crystal	space group	method	result
Sb2S2Se	R3m, #160	rev-vdW-DF2	elastic constant C13 21.75 GPa; elastic constant C33 41.03 GPa; elastic constant C44 23.07 GPa; ν (Hill average) 0.239
InGa3Al3Sb7	R3m	r²SCAN	elastic constant C13 26.14 GPa; elastic constant C33 107.5 GPa; elastic constant C44 27.83 GPa; ν (Hill average) 0.251; HV (empirical estimate) 4.749 GPa; polycrystalline P-wave velocity 4.359 km/s
CdMgLi2P2	P-4m2, #115	r²SCAN	elastic constant C13 29.99 GPa; elastic constant C33 112.8 GPa; elastic constant C44 43.65 GPa; ν (Hill average) 0.203; polycrystalline P-wave velocity 6.011 km/s; transverse sound velocity vt of the polycrystalline aggregate 3.671 km/s
Mg3Co2Y	P6/mmm, #191	GGA-PBEsol	elastic constant C13 48.41 GPa; elastic constant C33 127.9 GPa; elastic constant C44 46.69 GPa; maximum local spin moment 0.829 μ_B; ν (Hill average) 0.284; polycrystalline P-wave velocity 5.284 km/s
Ni3PtFe2Co2	I4mm, #107	GGA-PBEsol	elastic constant C13 176.1 GPa; elastic constant C33 342.9 GPa; elastic constant C44 147.0 GPa; maximum local spin moment 2.690 μ_B; ν (Hill average) 0.292; polycrystalline P-wave velocity 5.848 km/s
LaHAt2	R3m	r²SCAN+D3(BJ)	elastic constant C13 7.07 GPa; elastic constant C33 29.78 GPa; elastic constant C44 6.55 GPa; ν (Hill average) 0.249
Ni3Pt	I4/mmm, #139	r²SCAN	elastic constant C13 179.3 GPa; elastic constant C33 322.2 GPa; elastic constant C44 118.3 GPa; maximum local spin moment 0.861 μ_B; ν (Hill average) 0.317; polycrystalline P-wave velocity 5.202 km/s
Bi2Ba5OSe	P4/mmm, #123	r²SCAN	elastic constant C13 19.27 GPa; elastic constant C33 65.31 GPa; elastic constant C44 17.75 GPa; ν (Hill average) 0.251; polycrystalline P-wave velocity 3.290 km/s; transverse sound velocity vt of the polycrystalline aggregate 1.898 km/s
MgCo2Pb	P4/mmm	r²SCAN	elastic constant C13 107.0 GPa; elastic constant C33 175.4 GPa; elastic constant C44 78.78 GPa; ν (Hill average) 0.286; polycrystalline P-wave velocity 4.660 km/s; transverse sound velocity vt of the polycrystalline aggregate 2.552 km/s
D022 InPd3	-	GGA-PBEsol	elastic constant C13 160.9 GPa; elastic constant C33 204.6 GPa; elastic constant C44 87.47 GPa; ν (Hill average) 0.361; polycrystalline P-wave velocity 4.600 km/s; transverse sound velocity vt of the polycrystalline aggregate 2.145 km/s
PtRh6Cr	P4/mmm, #123	r²SCAN	elastic constant C13 173.4 GPa; elastic constant C33 393.7 GPa; elastic constant C44 175.1 GPa; maximum local spin moment 2.690 μ_B; ν (Hill average) 0.255; polycrystalline P-wave velocity 5.853 km/s
CuCo5MoTa	P4/mmm, #123	GGA-PBEsol	elastic constant C13 207.8 GPa; elastic constant C33 399.6 GPa; elastic constant C44 164.3 GPa; maximum local spin moment 0.218 μ_B; ν (Hill average) 0.282; polycrystalline P-wave velocity 6.244 km/s
ZnMg3STe3	R3m, #160	GGA-PBEsol	elastic constant C13 28.48 GPa; elastic constant C33 68.84 GPa; elastic constant C44 13.34 GPa; ν (Hill average) 0.346; polycrystalline P-wave velocity 4.001 km/s; transverse sound velocity vt of the polycrystalline aggregate 1.940 km/s
TlLaS2	R-3m, #166	r²SCAN	elastic constant C13 29.38 GPa; elastic constant C33 61.88 GPa; elastic constant C44 22.94 GPa; ν (Hill average) 0.280; polycrystalline P-wave velocity 3.586 km/s; transverse sound velocity vt of the polycrystalline aggregate 1.982 km/s
Al4C2SSe	I-4	SOGGA	elastic constant C13 89.70 GPa; elastic constant C33 157.0 GPa; elastic constant C44 89.33 GPa; ν (Hill average) 0.267; polycrystalline P-wave velocity 7.814 km/s; transverse sound velocity vt of the polycrystalline aggregate 4.403 km/s
CuNi2Al4Co	P4mm, #99	r²SCAN	elastic constant C13 130.9 GPa; elastic constant C33 225.1 GPa; elastic constant C44 131.7 GPa; maximum local spin moment 0.778 μ_B; ν (Hill average) 0.273; polycrystalline P-wave velocity 6.842 km/s
AlHfMg2	P4/mmm, #123	HSE	elastic constant C13 41.27 GPa; elastic constant C33 135.0 GPa; elastic constant C44 66.74 GPa; ν (Hill average) 0.229
Ni4PtFeMn4	P4mm, #99	r²SCAN	elastic constant C13 145.8 GPa; elastic constant C33 197.1 GPa; elastic constant C44 132.7 GPa; maximum local spin moment 3.834 μ_B; ν (Hill average) 0.294; polycrystalline P-wave velocity 5.389 km/s
ZnCdSr2O2Te2	P3m1, #156	r²SCAN	elastic constant C13 29.24 GPa; elastic constant C33 71.03 GPa; elastic constant C44 23.07 GPa; ν (Hill average) 0.289; polycrystalline P-wave velocity 3.904 km/s; transverse sound velocity vt of the polycrystalline aggregate 2.128 km/s
WMg3O6	R3, #146	GGA-PBEsol	elastic constant C13 85.65 GPa; elastic constant C33 258.3 GPa; elastic constant C44 75.63 GPa; ν (Hill average) 0.276; polycrystalline P-wave velocity 6.855 km/s; transverse sound velocity vt of the polycrystalline aggregate 3.813 km/s
ScYCs2Te4	P-3m1, #164	GGA-PBEsol	elastic constant C13 20.14 GPa; elastic constant C33 59.87 GPa; elastic constant C44 20.75 GPa; ν (Hill average) 0.260; polycrystalline P-wave velocity 3.213 km/s; transverse sound velocity vt of the polycrystalline aggregate 1.831 km/s
Al4AgCu3O8	R-3m, #166	r²SCAN	elastic constant C13 85.74 GPa; elastic constant C33 573.3 GPa; elastic constant C44 35.92 GPa; ν (Hill average) 0.305; polycrystalline P-wave velocity 7.340 km/s; transverse sound velocity vt of the polycrystalline aggregate 3.885 km/s
Na2AgCl3	P-3m1, #164	HSE	elastic constant C13 22.45 GPa; elastic constant C33 44.03 GPa; elastic constant C44 10.39 GPa; ν (Hill average) 0.335; polycrystalline P-wave velocity 3.728 km/s; transverse sound velocity vt of the polycrystalline aggregate 1.858 km/s
YOI	R-3m	r²SCAN+D3(BJ)	elastic constant C13 11.24 GPa; elastic constant C33 44.47 GPa; elastic constant C44 8.93 GPa; ν (Hill average) 0.270
Mn2NiZnC	P4/mmm	GGA-PBEsol	elastic constant C13 105.3 GPa; elastic constant C33 384.6 GPa; elastic constant C44 76.85 GPa; maximum local spin moment 2.045 μ_B; E_MCA (positive: easy axis, negative: easy plane) 0.244 meV/atom; magnetocrystalline anisotropy energy density (positive for an easy axis) 3.634 MJ/m³
In3LuC3	P63/mmc, #194	r²SCAN	elastic constant C13 56.47 GPa; elastic constant C33 188.3 GPa; elastic constant C44 77.47 GPa; ν (Hill average) 0.229; polycrystalline P-wave velocity 5.313 km/s; transverse sound velocity vt of the polycrystalline aggregate 3.148 km/s
Cs2PbCl2At2	I4/mmm	r²SCAN	elastic constant C13 4.51 GPa; elastic constant C33 24.27 GPa; elastic constant C44 2.23 GPa; ν (Hill average) 0.317
LaFe2Ga	P63/mmc	HSE	elastic constant C13 31.16 GPa; elastic constant C33 97.36 GPa; elastic constant C44 29.56 GPa; maximum local spin moment 2.943 μ_B; ν (Hill average) 0.244; polycrystalline P-wave velocity 4.393 km/s
GaFe3Mg2	R-3m, #166	r²SCAN	elastic constant C13 52.34 GPa; elastic constant C33 180.7 GPa; elastic constant C44 57.73 GPa; maximum local spin moment 2.709 μ_B; ν (Hill average) 0.273; polycrystalline P-wave velocity 5.565 km/s
HfAlScMgO6	R3, #146	r²SCAN	elastic constant C13 112.0 GPa; elastic constant C33 288.2 GPa; elastic constant C44 91.67 GPa; ν (Hill average) 0.284; polycrystalline P-wave velocity 7.492 km/s; transverse sound velocity vt of the polycrystalline aggregate 4.113 km/s
Cd2Zn2SeTe3	P-4m2	GGA-PBEsol	elastic constant C13 40.85 GPa; elastic constant C33 63.09 GPa; elastic constant C44 23.35 GPa; median ħω of optical transitions 4.265 eV; ν (Hill average) 0.335; polycrystalline P-wave velocity 3.534 km/s
Ca3SeO6	R-3, #148	WC	elastic constant C13 54.71 GPa; elastic constant C33 200.1 GPa; elastic constant C44 43.73 GPa; ν (Hill average) 0.298; polycrystalline P-wave velocity 6.814 km/s; transverse sound velocity vt of the polycrystalline aggregate 3.653 km/s